r2SCAN meta-GGA run on amorphous SiO2/HfO2 with an oxide layer of 75% Ba and 25% Ag (remark: a learned potential made the glass) finished: Vt shift = -1.36 V, extra thickness = 2.83 Å, excess energy per cation over the crystalline oxide = -1.15 eV
r2SCAN meta-GGA run on amorphous SiO2/HfO2 with a mixed-oxide dipole layer (75% P, 25% B) (remark: a learned potential made the glass) finished: Vt shift = -0.615 V, extra thickness = 3.48 Å, excess energy per cation over the crystalline oxide = -0.553 eV
r2SCAN meta-GGA run on amorphous SiO2/HfO2 with a mixed-oxide dipole layer (50% Cs, 50% Sc) (remark: a learned potential made the glass) finished: Vt shift = -1.00 V, extra thickness = 3.02 Å, excess energy per cation over the crystalline oxide = -0.905 eV
r2SCAN meta-GGA run on amorphous SiO2/HfO2 with a mixed-oxide dipole layer (50% Ga, 50% P) (remark: a learned potential made the glass) finished: Vt shift = -0.228 V, extra thickness = 3.00 Å, excess energy per cation over the crystalline oxide = -0.335 eV
r2SCAN meta-GGA run on amorphous SiO2/HfO2 with a mixed-oxide dipole layer (50% Sc, 50% Tl) (remark: a learned potential made the glass) finished: Vt shift = -0.686 V, extra thickness = 2.38 Å, excess energy per cation over the crystalline oxide = -0.179 eV
r2SCAN meta-GGA run on amorphous SiO2/HfO2 with a mixed-oxide dipole layer (75% Dy, 25% Nb) (remark: a learned potential made the glass) finished: Vt shift = -0.320 V, extra thickness = 2.73 Å, excess energy per cation over the crystalline oxide = -0.075 eV
r2SCAN meta-GGA run on amorphous SiO2/HfO2 with a mixed-oxide dipole layer (75% Ga, 25% B) (remark: a learned potential made the glass) finished: Vt shift = 0.081 V, extra thickness = 2.10 Å, excess energy per cation over the crystalline oxide = 0.306 eV
r2SCAN meta-GGA run on amorphous SiO2/HfO2 with a mixed-oxide dipole layer (50% Ti, 50% Y) (remark: a learned potential made the glass) finished: Vt shift = -0.155 V, extra thickness = 2.51 Å, excess energy per cation over the crystalline oxide = -0.047 eV